{"compound": "Ca3Mg2Ga4", "space_group": "C2/m", "system": "neutral Ga vacancy (3-fold site), 27-atom cell, from the pure elements", "method": "PBEsol", "formation energy [eV]": 1.3}
{"compound": "Pt3SSe3Te2", "space_group": "No. 8", "system": "tellurium-site bismuth (site 2 of 2), 1 in 12", "method": "MS-PBEl", "DOS within ~0.4 eV of E_F [states/eV per atom]": 0.226}
{"compound": "As4Ba3Pt", "space_group": "No. 12", "system": "platinum-site cobalt, 1 in 5", "method": "PBEsol", "remark": "doubtful", "energy of substitution [eV]": 1.0}
{"compound": "Ag4CoIr3Te8", "space_group": "No. 166", "method": "HSE06", "conduction-band effective mass [m0]": 0.30}
{"compound": "NbNi2Rh", "space_group": "No. 59", "method": "r2SCAN-L", "DOS within ~0.2 eV of E_F [states/eV per atom]": 0.497}
{"compound": "Ga10PdSr2", "space_group": "No. 139", "system": "(101) surface plane, 8.6 Å film", "method": "HSE06", "work function Φ [eV]": 4.0}
{"compound": "Fe3GeSn", "system": "(10-11)-oriented slab, about 8 Å thick (on the ordered crystal's own axes), with Os for the outermost Fe", "method": "HSE06", "theoretical VBM–CBM gap [eV]": 0.0}
{"compound": "H4Mg2Pt", "space_group": "No. 69", "method": "HSE06", "theoretical VBM–CBM gap [eV]": 0.0}
{"compound": "AlMg7Pt4", "space_group": "No. 74", "system": "far pair", "method": "HSE06", "remark": "doubtful: it includes the strain energy of another functional's geometry", "pair interaction energy (negative = attractive) [eV]": 0.075}
{"compound": "Cl3K", "space_group": "No. 2", "system": "chlorine-site sulfur (4-fold site), 1 in 24", "method": "HSE06", "theoretical width of the largest electronic gap close to E_F [eV]": 2.078, "theoretical E_LUMO − E_HOMO [eV]": 2.078, "net μ_spin per cell [Bohr magnetons]": 1, "largest single-site spin moment (m_max) [Bohr magnetons]": 0.467}
{"compound": "CuPbSe3Yb", "space_group": "No. 63", "method": "r2SCAN", "remark": "doubtful", "DOS within ~0.4 eV of E_F [states/eV per atom]": 2.117}
{"compound": "Al2Co5Ir", "space_group": "No. 38", "system": "iridium-site platinum, 1 in 4", "method": "r2SCAN", "remark": "doubtful: the cells may differ in a second way, such as a distortion that only some of them made, so their differences needn't come from the stated change", "a [angstrom]": 4.202, "b [angstrom]": 5.068, "unit-cell parameter c [angstrom]": 9.050, "average of the 12 shortest interatomic distances from the doping site [angstrom]": 2.605, "lattice volume change on a per-atom basis [%]": 0.987}
{"compound": "Ga2Pt4Sr", "space_group": "No. 136", "system": "(001) surface plane, 8.0 Å film", "method": "r2SCAN+SOC", "remark": "doubtful: it includes the strain energy of another functional's geometry", "γ_surf [J m-2]": 1.5}
{"compound": "Cr3PtN", "space_group": "Pm-3m", "system": "Sn substituting for Pt, 25% Sn", "method": "vdW-DF3-opt1", "remark": "not the ground state; doubtful", "DOS within ~0.4 eV of E_F [states/eV per atom]": 1.035}
{"compound": "AgCrP2S6", "space_group": "No. 13", "method": "rVV10", "remark": "not the ground state", "largest single-site spin moment (m_max) [Bohr magnetons]": 2.758}
{"compound": "CHfNTa", "space_group": "No. 166", "system": "(11-20) surface plane, 6.3 Å film", "method": "HSE06", "remark": "doubtful: it includes the strain energy of another functional's geometry", "γ_surf [J m-2]": 3.2}
{"compound": "Ni7AgB4", "space_group": "Immm", "system": "close pair", "method": "r2SCAN", "closest separation of the Ag atom pair [angstrom]": 2.520}
{"compound": "CsF6HgSc", "space_group": "No. 149", "method": "r2SCAN+D3(BJ)-ATM", "theoretical width of the largest electronic gap close to E_F [eV]": 4.044, "theoretical E_LUMO − E_HOMO [eV]": 4.044}
{"compound": "KNa2P", "space_group": "Pmmn", "system": "(100) surface, 14.7 Å film", "method": "GW (G0W0@r2SCAN)", "theoretical VBM–CBM gap [eV]": 1.0}
{"compound": "Au2LaNi", "space_group": "No. 63", "system": "(010) surface plane, 14.6 Å film", "method": "r2SCAN+rVV10", "DOS within ~0.2 eV of E_F [states/eV per atom]": 0.569}
{"compound": "Bi2SnZn", "space_group": "No. 122", "system": "(110) surface plane, 6.9 Å film", "method": "SG4", "DOS within ~0.2 eV of E_F [states/eV per atom]": 0.211}
{"compound": "TiV2Cr", "space_group": "P4/mmm", "method": "r2SCAN", "theoretical VBM–CBM gap [eV]": 0.0}
{"compound": "O6PbRu2Zr", "space_group": "No. 146", "system": "neutral missing zirconium atom, 40-atom cell", "method": "r2SCAN", "mean radial displacement of the defect's first coordination shell (positive outward) [angstrom]": 0.344, "largest displacement magnitude among host-lattice atoms [angstrom]": 0.440}
{"compound": "C2Co6GaMg", "space_group": "No. 225", "system": "neutral missing carbon atom, 40-atom cell, from the pure elements", "method": "PBEsol", "formation energy [eV]": 0.9}
{"compound": "AlGaNb2O8", "space_group": "No. 8", "method": "SevenNet-0+D3(BJ) (machine-learned potential)", "polycrystalline transverse sound velocity [km/s]": 3.665, "θ_D from the mean sound velocity [K]": 529.0}
{"compound": "CdPb4S5", "space_group": "No. 87", "method": "HSE06", "mean atomic volume [Å3/atom]": 25}
{"compound": "AuLa2Pt2", "space_group": "No. 127", "system": "(101) surface plane, 12.1 Å film", "method": "r2SCAN+D3(BJ)-ATM", "work function Φ [eV]": 2.7}
{"compound": "STeW", "system": "sulfur-site arsenic in a sheet, 1 in 12", "method": "r2SCAN", "a [angstrom]": 3.373, "b [angstrom]": 5.815, "thickness between the outermost atoms [angstrom]": 3.663, "average of the 3 shortest interatomic distances from the doping site [angstrom]": 2.570, "change in the in-plane area per atom [%]": 0.427}
{"compound": "Ge2S2Se4Te", "space_group": "No. 8", "method": "r2SCAN+rVV10", "mean atomic volume [Å3/atom]": 24}
{"compound": "Bi6LaY5", "space_group": "No. 12", "system": "(010) surface plane, 20.0 Å film", "method": "PET-OMAD-S (machine-learned potential)", "γ_surf [J m-2]": 1.0}
{"compound": "CuInSn2", "space_group": "P4/mmm", "system": "neutral In vacancy, 32-atom cell", "method": "r2SCAN+D3(BJ)", "DOS within ~0.4 eV of E_F [states/eV per atom]": 0.371}
{"compound": "Ni6SnY12", "space_group": "No. 204", "method": "vdW-DF2", "DOS within ~0.4 eV of E_F [states/eV per atom]": 0.840}